DFT results

| compound | space group | case | theory | remark | result |
|---|---|---|---|---|---|
| ZrO2 | Pca21 | Ni on Zr's site, with the pure elements as reservoirs | HSE06 | a hybrid suits this metal reservoir poorly; not checked against measurements | formation energy with the Fermi level at midgap 7.51 eV; ground-state defect charge for EF − EV = Eg/2 -2 e; formation energy at the VBM for charge state +2 8.28 eV; formation energy at the VBM for charge state -1 11.74 eV; formation energy at the VBM for charge state -2 13.04 eV; formation energy at the VBM for charge state -3 18.14 eV |
| a-Ta2O5 slab with 4.7 surface OH per nm² | - | bis(ethylcyclopentadienyl)ruthenium adsorbed on a full inhibitor layer of ethanol (bound by EtOH + OH* → C2H5O* + H2O; 4.7 per nm²), less one molecule per cell,, 1.27 nm² supercell | r²SCAN+rVV10 | not checked against measurements; one patch of a glass that a learned potential made; the slab has a lower form | molecular adsorption energy (negative if bound) -0.86 eV |
| the gas-phase dissociative ionization e⁻ + MgCpBr → MgBr + Cp⁺ + 2 e⁻ | - | - | CCSD(T)//ωB97X-D3(BJ) | not checked against measurements | thermochemical onset at 0 K 12.05 eV |
| Mo self-diffusion along the Σ3 (112)[1-10] symmetric tilt grain boundary in bcc Mo | - | - | r²SCAN | this method missed its lab check | Ea along [1-10], with any defect formation energy included 4.06 eV; Ea along [11-1], with any defect formation energy included 3.82 eV |
| β-Si3N4(0001) termination carrying 6.0 NH2 + 6.0 NH per nm² | - | Zr atom (in C6H18N3Zr; bonded to 3 N, and to 2 N of the surface) of the adsorbed product of the step N-H* + Zr(NMe2)4 → N-Zr(NMe2)3* + HNMe2, adsorption density 0.67 nm⁻² | PBEsol ΔSCF on r²SCAN+rVV10 geometries | its lab check passed, but had no case like this; its calibration, in a metal, may not carry over; the product may have lower forms; less sure for a transition metal in a compound | Zr 3d5/2 XPS binding energy referred to the vacuum level of the surface before adsorption and calibrated to a single measured peak 183.86 eV |
| gas-phase DEA pathway from GaF3(C2H4) to F plus a GaF2(C2H4)⁻ ion consisting of weakly bound subunits | - | - | ωB97M-V//ωB97X-D3(BJ) | not checked against measurements | thermochemical onset at 0 K 2.61 eV |
| a shorted capacitor of wurtzite Al0.67Sc0.33N (0001) between W(110) electrodes | - | 8 cation planes thick, ordered alloy with zigzag chains of the rarer cation, bcc W strained to fit the film, abrupt single-domain model | PBEsol on r²SCAN+rVV10 geometries | the same calculation in r2SCAN+rVV10 missed its lab check; includes any change in the interface's bonding | ferroelectric modulation of the electron barrier height (polarisation away from minus towards the electrode) -0.47 eV |
| bare Ru(0001) | - | N atom (in NH2; bonded to 2 H, and to 2 Ru of the surface) of the adsorbed product of the step NH3 → NH2* + H* (NH3 dissociates at a bond to H), coverage 0.99 per nm² | RPBE ΔSCF on r²SCAN+rVV10 geometries | not checked against measurements; the product may have lower forms | N 1s binding energy shift relative to N bonded to 3 H in gas-phase NH3, with the work function of the adsorbate-free surface added -2.58 eV |
| zinc-blende GeSi | - | substitutional nitrogen impurity at the germanium site, ordered host, q = 0, spin moment 1 μB per defect, N relaxes away from the lattice site, n_def = 1 × 10²⁰ cm⁻³ | r²SCAN + T-matrix and Boltzmann transport | this method missed its lab check; leaves out scattering by the defect's spin or reorientation; the real, disordered material conducts heat much less well | κL reduction at 300 K 63 %; excess thermal resistivity at 300 K 14 m K/kW |
| reaction NiFCl(g) + e⁻ → NiF⁺(g) + Cl⁻(g) + e⁻ | - | - | CCSD(T)//ωB97X-D3(BJ) | not checked against measurements | thermochemical onset at 0 K 9.90 eV |
| interstitial-type H defect near the boundary of non-crystalline HfO2 on non-crystalline InGa3Zn2O8 | - | 1.9 Å inside a-InGa3Zn2O8 from interface 2, coordinated by 1 O (q = +1) or 1 In (q = -1), EF = EV of a-InGa3Zn2O8, H2 molecule reference | HISS | one site in one model; not checked against measurements | defect formation energy E_f for q = -1 4.58 eV |
| clean GaN(10-10) | - | Cl atom (bonded to Ga of the surface) of the adsorbed product of the step MoO2Cl2 → MoO2Cl* + Cl*, adsorption density 1.01 nm⁻² | PBEsol ΔSCF on r²SCAN+rVV10 geometries | its lab check passed, but had no case like this; the product may have lower forms | Cl 2p3/2 XPS binding energy referred to the vacuum level of the surface before adsorption and calibrated to a single measured peak 203.15 eV |